First-principles data

When conduction electrons in stillwellite-type CaBPO5 is calculated with r²SCAN+SOC, the Seebeck coefficient at 900 K (doping 1e+18 per cm³) is -555 μV/K, the Seebeck coefficient at 900 K (doping 1e+19 per cm³) is -358 μV/K and the Seebeck coefficient at 900 K (doping 1e+20 per cm³) is -172 μV/K.
When conduction electrons in BaAu2Te2 (#141) is calculated with r²SCAN+SOC, the Seebeck coefficient at 900 K (doping 1e+18 per cm³) is -575 μV/K, the Seebeck coefficient at 900 K (doping 1e+19 per cm³) is -379 μV/K, the Seebeck coefficient at 900 K (doping 1e+20 per cm³) is -191 μV/K and the Seebeck coefficient at 900 K (doping 1e+21 per cm³) is -59 μV/K.
When hole carriers in CaIn2O4 (#63) is calculated with HSE06+SOC, the Seebeck coefficient at 900 K (doping 1e+18 per cm³) is 833 μV/K, the Seebeck coefficient at 900 K (doping 1e+19 per cm³) is 635 μV/K, the Seebeck coefficient at 900 K (doping 1e+20 per cm³) is 437 μV/K and the Seebeck coefficient at 900 K (doping 1e+21 per cm³) is 243 μV/K.
When conduction electrons in B1 CaPo is calculated with HSE06+SOC, the Seebeck coefficient at 900 K (doping 1e+18 per cm³) is -618 μV/K, the Seebeck coefficient at 900 K (doping 1e+19 per cm³) is -422 μV/K, the Seebeck coefficient at 900 K (doping 1e+20 per cm³) is -230 μV/K and the Seebeck coefficient at 900 K (doping 1e+21 per cm³) is -82 μV/K.